Calculated properties

CH3CH(C)NCHCNC_ads on nickel (111) / rev-vdW-DF2 / shortest C–Ni bond length between adsorbate and surface 1.81 Å / shortest N–Ni bond length between adsorbate and surface 1.92 Å / d_max(C-N) within the adsorbate 1.48 Å / longest carbon-carbon bond length in the adsorbate 1.53 Å